hydroxylated α-cristobalite SiO2(101) with 4.9 single silanols per nm², etch step (*O)3SiF + FNO(g) → (*O)2SiF2 + *ONO (FNO breaking the Si-O back bond), 1.63 nm² slab cell by RPBE//r2SCAN+rVV10 (remark: r2SCAN+rVV10 missed its lab check on barriers; a lower path may exist) -> reaction barrier with respect to the adsorbed reactant 1.34 eV, transition state energy with respect to the separated reactants 1.21 eV, Ea,rev 0.04 eV
otherwise H-covered Ge(001) with a (2×1) reconstruction, reaction Br* + H* → HBr(g) (recombinative desorption) at facing atoms of two dimer rows (Ge-Br and Ge-H), in-plane supercell area 2.56 nm² by r2SCAN+rVV10 (remark: this method missed its lab check on barriers; a spin crossing wasn't calculated) -> activation barrier 2.27 eV